{"compound": "hydroxylated α-Al2O3 substrate, (0001) face, bridging OH site density 15.3 nm⁻²", "system": "reaction O-H* + O-AlMe(OiPr)* → (O)2Al(OiPr)* + CH4 (later ligand exchange; following O-H* + AlMe2(OiPr) → O-AlMe(OiPr)* + CH4; the grafted Al is bonded to one O and one OH of the surface), lateral cell area of 1.37 nm²", "method": "HSE06-D3(BJ)//r²SCAN+rVV10", "remark": "not checked against measurements", "reaction energy (to the separated products, at the best site found) [eV]": -1.30}
{"compound": "gaseous InH(NH2)2", "system": "name: diamidohydridoindium", "method": "binary-encounter-Bethe (BEB) theory on Hartree-Fock orbitals with an ωB97M-V threshold", "remark": "this method missed its lab check", "peak total electron-impact ionization cross section [Å²]": 9.68}
{"compound": "α-AlF3(01-12) decorated with a single added AlF3 unit", "system": "ligand transfer F* + Al(C2H5)3 → C2H5* + AlF(C2H5)2, which hands C2H5 to the added Al atom (originally bonded to 5 F), A = 1.92 nm² per surface cell", "method": "r²SCAN+rVV10", "length of the new C-Al bond in the product [Å]": 1.92}
{"compound": "a single Sn adatom on bare tetragonal W2N(001), of the β-Mo2N type", "method": "r²SCAN+rVV10", "remark": "this method missed its lab check on metal adatoms; the slab's magnetism may be an artefact; the surface is metastable, as it has a lower form", "adsorption energy from the free atom (negative if bound) [eV]": -4.942}
{"compound": "thermal ALD of Cu on Cu(111) from Cu(P(CH3)3)(acac), then B2H6", "system": "doses: 10 Pa for 2 s then 100 Pa for 10 s, with 5 s purges, acac: acetylacetonate", "method": "a mean-field microkinetic model on optB88-vdW//rev-vdW-DF2 (worse than guessing on published processes)", "remark": "this model missed its lab check; the model has no sink for the precursor's carbon, so any that stays limits growth; no growth of Cu, with solid B2O3 favoured; that may be false, as this functional puts deposition too far uphill; a gap in growth may be false, as a full layer can jam in the model", "net Cu growth per cycle (400 °C) [atoms/nm²]": 0.00}
{"compound": "hydroxylated monoclinic HfO2(-111), with 2.3 terminal OH and 2.3 bridging OH per nm²", "system": "band of the bend of OH bonded to three Hf (the higher in wavenumber of 2 such; one mode per cell) at the reacting site after the step O-H* + O-MoO2Cl* → (O)2MoO2* + HCl (earlier: MoO2Cl2 binds at O-H and loses Cl as HCl), 1.3 nm² cell", "method": "rev-vdW-DF2", "remark": "such values missed their lab check in r2SCAN+rVV10; other bonds also changed, which the equation doesn't show; the product may have lower forms", "harmonic wavenumber [cm-1]": 850}
{"compound": "mono-Br-terminated Si(100)-(2×1) (one Br bonded to each dimer atom)", "system": "etch step (*Si)2SiBr2 + Cl(g) → (*Si)SiBr2Cl + *Si• (Cl• breaking the Si-Si back bond; once the site has reacted with 1 Br2), A = 1.18 nm² per surface cell", "method": "HSE06-D3(BJ)//r²SCAN+rVV10 with a ωB97M-V cluster correction", "remark": "not checked against measurements; includes the strain of a crowded layer; one ligand starts as a bridge to another atom; other bonds change too; without the halogen atom's spin-orbit coupling", "reaction energy (from the separated reactants to the product) [eV]": -2.25}
{"compound": "a-HfO2/ML-WSe2", "system": "Hf atom (bonded to 6 O at 1.94 to 2.55 Å; 1.9 Å from the defect's centre; 2.4 Å into the amorphous HfO2 from the interface) at an O vacancy (charge 0; 4.2 Å into the amorphous HfO2 from the interface) in a stack", "method": "PBEsol ΔSCF on HSE06+D3(BJ) geometries", "remark": "atoms' shifts narrowly missed their lab check; one small model of the interface; the frozen core made Hf's shifts 21% too large in test molecules", "core-level Hf 4f binding-energy shift (relative to the mean line inside the amorphous HfO2 without the defect) [eV]": -0.71, "initial-state part of the Hf 4f shift (relative to the mean line inside the amorphous HfO2 without the defect) [eV]": -0.32, "final-state (screening) part of the Hf 4f shift (relative to the mean line inside the amorphous HfO2 without the defect) [eV]": -0.39}
{"compound": "Al(001) top electrode / P4mm PbTiO3(001) / SrO-terminated SrRuO3(001) bottom electrode stack under short-circuit conditions", "system": "17 cation planes thick, ending in TiO2, cubic perovskite SrRuO3 and fcc Al strained to fit the film, abrupt single-domain model, polarized away from the top interface, reached by spontaneous reversal from the opposite polarity, planes counted from the interface that the polarization points away from", "method": "r²SCAN+rVV10", "remark": "not checked against measurements; an electrode reconstructed", "mean cation Bader charge in cation plane 13 [e]": 2.28, "mean cation Bader charge in cation plane 14 [e]": 1.43, "mean cation Bader charge in cation plane 15 [e]": 2.28, "mean cation Bader charge in cation plane 16 [e]": 1.42, "mean cation Bader charge in cation plane 17 [e]": 2.25}
{"compound": "hexagonal La2O3", "space_group": "P-3m1", "system": "complex of substitutional N on the O site and substitutional Ge on the La site, charge +1, spin 1/2, on the O site with 4 La at a mean 2.39 Å, about C1 symmetry, nucleus: N with 1 Ge at 1.83 Å and 4 La at 2.61 to 3.26 Å, part of the defect and with the most spin", "method": "HSE", "remark": "this charge is never the stable one", "isotropic ¹⁴N hyperfine coupling a [MHz]": 23.7, "axial ¹⁴N hyperfine coupling b (A∥ = a + 2b) [MHz]": 36.4, "net spin on the atom (in its Voronoi cell) [electrons]": 0.831, "net s spin on the atom (in its PAW sphere) [electrons]": 0.019, "net p spin on the atom (in its PAW sphere) [electrons]": 0.518}
{"compound": "outward transport of carbon atoms at the Mo3Si (110) facet terminated by silicon", "system": "1.5 C atoms/nm², from the lowest-energy site at a depth of 2.15–4.3 Å to the lowest-energy site within 2.15 Å below the surface", "method": "BEEF-vdW on rescaled rev-vdW-DF2 geometries", "remark": "not checked against measurements; not the effective barrier, as the route passes a lower minimum that would trap the atom", "energy of the saddle point relative to the starting site (without zero-point energy) [eV]": 0.32}
{"compound": "2H-WS2", "space_group": "P63/mmc", "system": "C on S's site next to C on S's site, 2H polytype, at the measured lattice, charge -1, D3h symmetry, local vibrational mode: the highest of 5, shared by the defect's C and C, 2-fold degenerate", "method": "r²SCAN", "isotope shift of the harmonic wavenumber (¹³C in place of ¹²C at both of the defect's C) [cm-1]": -26.9}
{"compound": "Re(0001) (clean surface)", "system": "ordered monolayer of the carboxylic acid C11H5F17O2 (R-COOH → RCOO* + ½ H2, R = 1H,1H,2H,2H-perfluorodecyl), 3.05 molecules per square nanometre, with 1 in the computational cell", "method": "rev-vdW-DF2", "remark": "this kind of calculation missed its lab check; such tilts were far too large", "tilt of the tails from the surface normal [degrees]": 46}
{"compound": "cubic ordered AlSb0.125As0.875", "space_group": "F-43m", "system": "substitutional Te on the As site, ordered-alloy host, Wyckoff position 24g, coordinated by 4 Al atoms (mean bond length 2.47 Å)", "method": "r²SCAN with HSE06 band edges + a hydrogenic model with r²SCAN's band mass", "remark": "this method missed its lab check", "transition level above valence band (+1/0) [eV]": 1.62, "transition level below conduction band (+1/0) [eV]": 0.03}
{"compound": "H at an O vacancy near the interface of SiO2 with Si-strained Si0.75Ge0.25(001)", "system": "0.3 angstroms inside the Si0.75Ge0.25 from interface 1", "method": "HSE", "remark": "one site in one model", "net spin moment (charge state 0) [μB]": 1, "length of the H atom's shortest bond, to Si (charge state 0) [Å]": 1.488, "intrinsic atomic orbital (IAO) charge of the H atom (charge state 0) [e]": -0.11, "largest Hirshfeld spin of one atom, on Si (charge state 0) [μB]": 0.48}
{"compound": "non-crystalline Si2N2O with 1.7 NH2, 3.4 OH and 3.4 NH terminations per nm²", "system": "surface Si atom (bonded to 2 O and N, and to O of the adsorbate; 1.7 Å below the adsorbate-free surface's top heavy atom) beside reacted O3 (split into O2 (on Si) and H2NO (with NH2 from the slab, with no bond to the surface)), coverage = 0.85/nm2", "method": "r²SCAN on r²SCAN+rVV10 geometries", "remark": "one small patch, and a learned potential made the glass; the surface is metastable, as it has a lower form; other products may be lower", "Bader charge of Si (ground state) [e]": 3.18, "Bader charge of Si (with the core hole, counting its charge) [e]": 3.34}
{"compound": "otherwise H-covered Ge(001)-2×1", "system": "reaction BCl2* + H* → BCl* + HCl(g) (elimination from an adsorbed fragment; the group's Cl leaves with the other site's H, and its B atom bonds to that site) at the two atoms of one dimer (Ge-BCl2 and Ge-H), 2.56 nm² cell", "method": "r²SCAN+rVV10", "remark": "not checked against measurements; other bonds change too", "reaction energy (to the separated products) [eV]": 2.33, "reaction energy (to the adsorbed products, before desorption) [eV]": 2.09, "desorption energy of the gaseous product [eV]": 0.24}
{"compound": "tetragonal ordered Mg0.5Zn0.5Se", "space_group": "P-4m2", "system": "Si interstitial, ordered alloy", "method": "DD-RSH-CAM", "remark": "a lower state may be missing; a further charge may be stable; this method missed its lab check", "lowest stable charge [e]": -2}
{"compound": "Q³ α-cristobalite SiO2(101) surface (4.9 SiOH nm⁻²)", "system": "band of the O-H stretch of weakly hydrogen-bonded OH bonded to Si (3 modes per cell) at the reacting site before the step O-HfBr3* + H2O → O-HfBr2(OH)* + HBr (earlier: HfBr4 binds at O-H and loses Br as HBr), A_cell = 1.6 nm²", "method": "rev-vdW-DF2", "remark": "such values missed their lab check in r2SCAN+rVV10", "harmonic wavenumber (intensity-weighted mean) [cm-1]": 3626}
{"compound": "the reaction Ti(CH3CH(CH3)O)2* → Ti(CH3CH(CH3)O)* + CH3CH(CH3)O* on Si/Ti-terminated C54-TiSi2(131) (axes a < b < c)", "method": "RPBE//rev-vdW-DF2", "remark": "this method puts whole depositions too far uphill", "reaction energy (each species adsorbed separately) [eV]": 0.82}
{"compound": "reaction Pt(Cp)* + O* → Pt(cyclo[CCHCHCHCH])* + OH* on Pt(111)", "method": "harmonic transition-state theory on r²SCAN+rVV10//rev-vdW-DF2", "remark": "the same calculation in rev-vdW-DF2 missed its lab check on barriers; an adsorbate's ring lies on the surface, and has nearly left its metal", "log10 of the backward rate constant in s⁻¹ (300 °C, per site at unit coverages)": 4.2}
{"compound": "Ni3Si", "space_group": "Pm-3m", "system": "interstitial Sn", "method": "optB86b-vdW on r²SCAN geometries", "remark": "not checked against measurements; a lower, disordered structure isn't counted; it pushes an atom of Ni off its site", "solution energy (against bulk Sn) [eV]": 4.77}
{"compound": "amorphous In-Ga oxide (In:Ga = 1:1)", "system": "O atom (bonded to 1 In and 2 Ga at 1.85 to 2.25 Å), defect-free, quenched sample 6", "method": "r²SCAN with semicore states", "remark": "such values missed their lab check; a learned potential made the glass", "quadrupole coupling C_Q of ¹⁷O [MHz]": 5.09}
{"compound": "the aqueous cleavage of the Ti-N bond of TiF3-NHTi(OH)3 (a cluster model of the oxidised surface of a nitride of Ti) by F⁻", "system": "3 further explicit waters, etchant at 1 mol/L, a path on which the metal first binds the new group", "method": "r²SCAN-D4/SMD//B3LYP-D4", "remark": "this method missed its lab check; no saddle was found, so a constrained structure stands in for it; includes the metal's uptake of water; the metal may hold too few waters; forms with a further bridge, which can be much lower, were left out", "Gibbs energy of the second transition state relative to the separated reactants (Ti-N breaks, 25 °C) [kJ/mol]": -80.8}